Na6AsPS4Se4 (P1), +1% biaxial strain in the (001) plane; PBEsol+D3(BJ); electron effective mass: 0.50 m_e
ordered In0.5GaAl0.5S3 (Cm); DFT (PBE); electron effective mass: 0.19 m_e
Zn3S2Te (P3m1); DFT (LDA); electron effective mass: 0.13 m_e
willemite-II Si3N4, -1.2% uniaxial strain along [111]; DFT (PBE) (remark: doubtful); electron effective mass: 0.77 m_e [experiment: Si3N4 (amorphous): electron mass = 0.5 m_e (film, approximate value)]
hexagonal InGaO3, +1.5% uniaxial strain along [0001]; DFT (PBE); electron effective mass: 0.16 m_e
beta-Zr2N2S; DFT (PBEsol); electron effective mass: 0.42 m_e
SnSSe, 2D sheet; MS2 (remark: doubtful); electron effective mass: 0.37 m_e
SrMgO2 (P4/mmm); r²SCAN+rVV10; electron effective mass: 0.30 m_e
SnMgO2 (P21/m), -1.5% biaxial strain in the (001) plane; TPSS; electron effective mass: 0.60 m_e
ordered BeZn0.5Cd0.5O2 (Pm), -1.5% uniaxial strain along [100], other dimensions held; DFT (PBE); electron effective mass: 0.32 m_e
Ba2ZrTiO6 (P4/mmm), +1% uniaxial strain along [001]; DFT (PBEsol); electron effective mass: 0.60 m_e
NaLaZr2O6 (Amm2); revPBE (remark: doubtful); electron effective mass: 0.82 m_e
ordered MoSe1.5Te0.5 (P3m1), -0.8% biaxial strain in the (0001) plane; rev-vdW-DF2; electron effective mass: 0.53 m_e
YSc2Al2N5 (R3m), at 1.5 GPa; DFT (PBE); electron effective mass: 0.32 m_e
ordered Sc0.6Al0.4N (C2/m), -3% biaxial strain in the (100) plane; DFT (r2SCAN); electron effective mass: 0.32 m_e
GaAlO3 (Cm), +2.4% shear strain between [001] and [010]; DFT (LDA); electron effective mass: 0.30 m_e
ordered W0.25Mo0.75SSe (Pm), -3% biaxial strain in the (001) plane, other dimensions held; GFN1-xTB (tight binding) (remark: doubtful: it relaxed to a cell whose proportions differ from the given one's by over 8%); electron effective mass: 0.70 m_e
InAl2N3 (Cmc21), +1.5% uniaxial strain along [001], other dimensions held; DFT (r2SCAN); electron effective mass: 0.25 m_e
ZrGeSiO6 (P2), on the lattice of TiGeSiO6; DFT (PBEsol); electron effective mass: 0.61 m_e
InGa5P2As4 (Pm); DFT (PBE) (remark: doubtful: the gap is so narrow that the bands may be inverted); electron effective mass: 0.02 m_e
InScO3 (C2/m), on the lattice of InGaO3; DFT (r2SCAN); electron effective mass: 0.46 m_e
Bi2TeO6 (R-3); DFT (PBEsol); electron effective mass: 0.62 m_e
KLi2F3 (Immm), at 4.5 GPa; r²SCAN+D3(BJ); electron effective mass: 0.66 m_e
ordered Sn0.25Si0.75C (Amm2), -0.8% uniaxial strain along [100]; DFT (r2SCAN); electron effective mass: 0.29 m_e
TiO2 (P3121), +1% uniaxial strain along [11-20], other dimensions held; PBE+U; electron effective mass: 1.43 m_e [experiment: unstrained TiO2 (anatase, I41/amd): electron mass = 1 m_e (smallest effective mass, slightly oxygen-deficient)]
Zn7S4Se3 (R3m), R3m order with 29% unlike pairs; DFT (PBE); electron effective mass: 0.13 m_e
CdHgS2 (Cm), -1% uniaxial strain along [100]; DFT (r2SCAN); electron effective mass: 0.08 m_e
Rb3Sb2Cl9 (P321), on the lattice of Cs3Sb2Cl9; DFT (PBEsol); electron effective mass: 0.92 m_e
Pb2CaI6 (P3m1), +1.5% biaxial strain in the (0001) plane, other dimensions held; r²SCAN+D3(BJ); electron effective mass: 0.39 m_e
ordered Mg0.75Cd0.125Zn0.125O (C2/m), +0.75% uniaxial strain along [100]; DFT (PBE); electron effective mass: 0.33 m_e
Li2Cu2NCl (Immm), +0.5% biaxial strain in the (010) plane; DFT (PBEsol) (remark: doubtful); electron effective mass: 0.43 m_e
demicheleite-(Cl) (BiSCl); DFT (LDA); electron effective mass: 0.94 m_e